Calculated properties

According to scalar-relativistic Hartree-Fock, a free pair of neutral zinc and bromine atoms (lowest-energy state found, classical scattering from the repulsive branch, as a function of c.m. collision energy) (remark: not checked against measurements) has a diffusion cross-section Q⁽¹⁾ at E = 100 eV of 3.83 Å², a diffusion cross-section Q⁽¹⁾ at E = 300 eV of 2.39 Å², a diffusion cross-section Q⁽¹⁾ at E = 1000 eV of 1.35 Å² and a diffusion cross-section Q⁽¹⁾ at E = 3000 eV of 0.694 Å².
At the scalar-relativistic ωB97M-V level, a free pair of neutral iodine and barium atoms (lowest-energy state found, classical scattering from the repulsive branch, as a function of c.m. collision energy) (remark: not checked against measurements) shows a diffusion cross-section Q⁽¹⁾ at E = 100 eV of 6.83 Å², a diffusion cross-section Q⁽¹⁾ at E = 300 eV of 4.10 Å², a diffusion cross-section Q⁽¹⁾ at E = 1000 eV of 2.20 Å² and a diffusion cross-section Q⁽¹⁾ at E = 3000 eV of 1.15 Å².
At the scalar-relativistic MP2 level, a free pair of neutral neon and copper atoms (lowest-energy state found, classical scattering from the repulsive branch, as a function of c.m. collision energy) (remark: not checked against measurements; less sure, as one determinant describes the pair poorly; far from CCSD(T), as second order isn't enough) shows a diffusion cross-section Q⁽¹⁾ at E = 100 eV of 2.59 Å², a diffusion cross-section Q⁽¹⁾ at E = 300 eV of 1.48 Å², a diffusion cross-section Q⁽¹⁾ at E = 1000 eV of 0.698 Å² and a diffusion cross-section Q⁽¹⁾ at E = 3000 eV of 0.323 Å².
According to scalar-relativistic r²SCAN, an isolated pair of neutral Sc and Lu atoms (lowest electronic state found, classical scattering by the repulsive part of the potential, by centre-of-mass energy) (remark: not checked against measurements) has a diffusion cross-section Q⁽¹⁾ at E = 100 eV of 4.09 Å², a diffusion cross-section Q⁽¹⁾ at E = 300 eV of 2.57 Å², a diffusion cross-section Q⁽¹⁾ at E = 1000 eV of 1.42 Å² and a diffusion cross-section Q⁽¹⁾ at E = 3000 eV of 0.754 Å².
At the scalar-relativistic CCSD(T) level, a free pair of neutral silicon and molybdenum atoms (lowest-energy state found, classical scattering from the repulsive branch, as a function of c.m. collision energy) (remark: not checked against measurements; less sure, as one determinant describes the pair poorly) shows a diffusion cross-section Q⁽¹⁾ at E = 100 eV of 3.76 Å², a diffusion cross-section Q⁽¹⁾ at E = 300 eV of 2.26 Å², a diffusion cross-section Q⁽¹⁾ at E = 1000 eV of 1.10 Å² and a diffusion cross-section Q⁽¹⁾ at E = 3000 eV of 0.525 Å².
At the scalar-relativistic r²SCAN level, a free pair of neutral nickel and lutetium atoms (lowest-energy state found, classical scattering from the repulsive branch, as a function of c.m. collision energy) (remark: not checked against measurements) shows a diffusion cross-section Q⁽¹⁾ at E = 100 eV of 3.90 Å², a diffusion cross-section Q⁽¹⁾ at E = 300 eV of 2.58 Å², a diffusion cross-section Q⁽¹⁾ at E = 1000 eV of 1.53 Å² and a diffusion cross-section Q⁽¹⁾ at E = 3000 eV of 0.858 Å².
According to scalar-relativistic r²SCAN, a free pair of neutral nitrogen and calcium atoms (lowest-energy state found, classical scattering from the repulsive branch, as a function of c.m. collision energy) (remark: not checked against measurements) has a diffusion cross-section Q⁽¹⁾ at E = 100 eV of 2.01 Å².
According to scalar-relativistic ωB97M-V, a free pair of neutral helium and bromine atoms (lowest-energy state found, classical scattering from the repulsive branch, as a function of c.m. collision energy) (remark: not checked against measurements) has a diffusion cross-section Q⁽¹⁾ at E = 100 eV of 1.46 Å², a diffusion cross-section Q⁽¹⁾ at E = 300 eV of 0.713 Å², a diffusion cross-section Q⁽¹⁾ at E = 1000 eV of 0.263 Å² and a diffusion cross-section Q⁽¹⁾ at E = 3000 eV of 0.0938 Å².
According to scalar-relativistic PBE0, a free pair of neutral nitrogen and cadmium atoms (lowest-energy state found, classical scattering from the repulsive branch, as a function of c.m. collision energy) (remark: not checked against measurements) has a diffusion cross-section Q⁽¹⁾ at E = 100 eV of 2.74 Å², a diffusion cross-section Q⁽¹⁾ at E = 300 eV of 1.59 Å², a diffusion cross-section Q⁽¹⁾ at E = 1000 eV of 0.798 Å² and a diffusion cross-section Q⁽¹⁾ at E = 3000 eV of 0.357 Å².
At the scalar-relativistic PBE0 level, a free pair of neutral carbon and hafnium atoms (lowest-energy state found, classical scattering from the repulsive branch, as a function of c.m. collision energy) (remark: not checked against measurements) shows a diffusion cross-section Q⁽¹⁾ at E = 100 eV of 2.55 Å², a diffusion cross-section Q⁽¹⁾ at E = 300 eV of 1.55 Å², a diffusion cross-section Q⁽¹⁾ at E = 1000 eV of 0.774 Å² and a diffusion cross-section Q⁽¹⁾ at E = 3000 eV of 0.362 Å².
At the scalar-relativistic ωB97M-V level, a free pair of neutral sulfur and platinum atoms (lowest-energy state found, classical scattering from the repulsive branch, as a function of c.m. collision energy) (remark: not checked against measurements) shows a diffusion cross-section Q⁽¹⁾ at E = 100 eV of 3.97 Å², a diffusion cross-section Q⁽¹⁾ at E = 300 eV of 2.56 Å², a diffusion cross-section Q⁽¹⁾ at E = 1000 eV of 1.39 Å² and a diffusion cross-section Q⁽¹⁾ at E = 3000 eV of 0.712 Å².
At the scalar-relativistic r²SCAN level, a free pair of neutral sodium and argon atoms (lowest-energy state found, classical scattering from the repulsive branch, as a function of c.m. collision energy) (remark: not checked against measurements) shows a diffusion cross-section Q⁽¹⁾ at E = 100 eV of 2.85 Å², a diffusion cross-section Q⁽¹⁾ at E = 300 eV of 1.45 Å², a diffusion cross-section Q⁽¹⁾ at E = 1000 eV of 0.670 Å² and a diffusion cross-section Q⁽¹⁾ at E = 3000 eV of 0.268 Å².
According to scalar-relativistic LDA, a free pair of neutral iron and indium atoms (lowest-energy state found, classical scattering from the repulsive branch, as a function of c.m. collision energy) (remark: not checked against measurements) has a diffusion cross-section Q⁽¹⁾ at E = 100 eV of 4.31 Å², a diffusion cross-section Q⁽¹⁾ at E = 300 eV of 2.67 Å², a diffusion cross-section Q⁽¹⁾ at E = 1000 eV of 1.43 Å² and a diffusion cross-section Q⁽¹⁾ at E = 3000 eV of 0.769 Å².
According to scalar-relativistic r²SCAN, a free pair of neutral indium and cesium atoms (lowest-energy state found, classical scattering from the repulsive branch, as a function of c.m. collision energy) (remark: not checked against measurements) has a diffusion cross-section Q⁽¹⁾ at E = 100 eV of 5.93 Å², a diffusion cross-section Q⁽¹⁾ at E = 300 eV of 3.72 Å², a diffusion cross-section Q⁽¹⁾ at E = 1000 eV of 2.11 Å² and a diffusion cross-section Q⁽¹⁾ at E = 3000 eV of 1.13 Å².
According to scalar-relativistic PBE0, a free pair of neutral aluminum and antimony atoms (lowest-energy state found, classical scattering from the repulsive branch, as a function of c.m. collision energy) (remark: not checked against measurements) has a diffusion cross-section Q⁽¹⁾ at E = 100 eV of 3.87 Å², a diffusion cross-section Q⁽¹⁾ at E = 300 eV of 2.33 Å² and a diffusion cross-section Q⁽¹⁾ at E = 1000 eV of 1.19 Å².
According to scalar-relativistic PBE0, an isolated pair of neutral Te and Xe atoms (lowest electronic state found, classical scattering by the repulsive part of the potential, by centre-of-mass energy) (remark: not checked against measurements) has a diffusion cross-section Q⁽¹⁾ at E = 100 eV of 6.33 Å², a diffusion cross-section Q⁽¹⁾ at E = 300 eV of 3.93 Å², a diffusion cross-section Q⁽¹⁾ at E = 1000 eV of 2.18 Å² and a diffusion cross-section Q⁽¹⁾ at E = 3000 eV of 1.15 Å².
At the scalar-relativistic PBE0 level, a free pair of neutral magnesium and aluminum atoms (lowest-energy state found, classical scattering from the repulsive branch, as a function of c.m. collision energy) (remark: not checked against measurements) shows a diffusion cross-section Q⁽¹⁾ at E = 100 eV of 2.46 Å², a diffusion cross-section Q⁽¹⁾ at E = 300 eV of 1.35 Å², a diffusion cross-section Q⁽¹⁾ at E = 1000 eV of 0.568 Å² and a diffusion cross-section Q⁽¹⁾ at E = 3000 eV of 0.224 Å².
At the scalar-relativistic MP2 level, a free pair of neutral neon and osmium atoms (lowest-energy state found, classical scattering from the repulsive branch, as a function of c.m. collision energy) (remark: not checked against measurements) shows a diffusion cross-section Q⁽¹⁾ at E = 100 eV of 3.32 Å² and a diffusion cross-section Q⁽¹⁾ at E = 300 eV of 2.00 Å².
According to scalar-relativistic LDA, a free pair of neutral calcium and krypton atoms (lowest-energy state found, classical scattering from the repulsive branch, as a function of c.m. collision energy) (remark: not checked against measurements) has a diffusion cross-section Q⁽¹⁾ at E = 100 eV of 4.39 Å², a diffusion cross-section Q⁽¹⁾ at E = 300 eV of 2.52 Å², a diffusion cross-section Q⁽¹⁾ at E = 1000 eV of 1.21 Å² and a diffusion cross-section Q⁽¹⁾ at E = 3000 eV of 0.585 Å².
At the scalar-relativistic ωB97M-V level, a free pair of neutral neon and iodine atoms (lowest-energy state found, classical scattering from the repulsive branch, as a function of c.m. collision energy) (remark: not checked against measurements) shows a diffusion cross-section Q⁽¹⁾ at E = 100 eV of 3.50 Å², a diffusion cross-section Q⁽¹⁾ at E = 300 eV of 2.13 Å², a diffusion cross-section Q⁽¹⁾ at E = 1000 eV of 1.05 Å² and a diffusion cross-section Q⁽¹⁾ at E = 3000 eV of 0.489 Å².
According to scalar-relativistic PBE0, a free pair of neutral palladium and gold atoms (lowest-energy state found, classical scattering from the repulsive branch, as a function of c.m. collision energy) (remark: not checked against measurements) has a diffusion cross-section Q⁽¹⁾ at E = 100 eV of 5.45 Å², a diffusion cross-section Q⁽¹⁾ at E = 300 eV of 3.57 Å², a diffusion cross-section Q⁽¹⁾ at E = 1000 eV of 2.08 Å² and a diffusion cross-section Q⁽¹⁾ at E = 3000 eV of 1.18 Å².
At the scalar-relativistic r²SCAN level, a free pair of neutral strontium and ruthenium atoms (lowest-energy state found, classical scattering from the repulsive branch, as a function of c.m. collision energy) (remark: not checked against measurements) shows a diffusion cross-section Q⁽¹⁾ at E = 100 eV of 4.53 Å², a diffusion cross-section Q⁽¹⁾ at E = 300 eV of 3.00 Å², a diffusion cross-section Q⁽¹⁾ at E = 1000 eV of 1.70 Å² and a diffusion cross-section Q⁽¹⁾ at E = 3000 eV of 0.888 Å².
At the scalar-relativistic LDA level, a free pair of neutral silicon and gallium atoms (lowest-energy state found, classical scattering from the repulsive branch, as a function of c.m. collision energy) (remark: not checked against measurements) shows a diffusion cross-section Q⁽¹⁾ at E = 100 eV of 3.03 Å², a diffusion cross-section Q⁽¹⁾ at E = 300 eV of 1.79 Å², a diffusion cross-section Q⁽¹⁾ at E = 1000 eV of 0.915 Å² and a diffusion cross-section Q⁽¹⁾ at E = 3000 eV of 0.425 Å².
At the scalar-relativistic MP2 level, an isolated pair of neutral Rh and In atoms (lowest electronic state found, classical scattering by the repulsive part of the potential, by centre-of-mass energy) (remark: not checked against measurements) shows a diffusion cross-section Q⁽¹⁾ at E = 100 eV of 5.22 Å² and a diffusion cross-section Q⁽¹⁾ at E = 300 eV of 3.38 Å².